Computed values

* 4H-SiC in P63mc, No. 186, (Cl_C–N_C) defect complex, 4H polytype, charge -1, spin 1/2, on the hexagonal site of C and the hexagonal site of C, about C1 symmetry, nucleus: Cl with 2 Si at 2.14 to 2.43 Å, part of the defect, 2.43 Å from the atom with the most spin: DD-PBE0 on HSE06 geometries (remark: the isotropic part lacks core polarization) isotropic ³⁵Cl hyperfine coupling a 40.1 MHz, axial ³⁵Cl hyperfine coupling b (A∥ = a + 2b) 3.02 MHz
* sapphire (Al2O3), (Cl_O–Ga_Al) defect complex, charge +2, spin 1/2, about C1 symmetry, nucleus: Cl with 3 Al at 2.14 to 2.27 Å and 1 Ga at 2.33 Å, part of the defect, 2.76 Å from the atom with the most spin: r2SCAN on HSE06 geometries (remark: the isotropic part lacks core polarization; in a test radical the isotropic part was over 25% off the all-electron value) isotropic ³⁵Cl hyperfine coupling a -0.33 MHz, axial ³⁵Cl hyperfine coupling b (A∥ = a + 2b) 1.88 MHz